DFT results

At the hybrid DFT (HSE06) level, carbon replacing nitrogen complexed with carbon replacing nitrogen (C_N–C_N) in c-BN (charge +1, spin 1/2, about C2v symmetry) shows a net unpaired spin on all boron atoms combined of 0.12 electrons, a net unpaired spin on all carbon atoms combined of 0.33 electrons and a net unpaired spin on all nitrogen atoms combined of 0.56 electrons.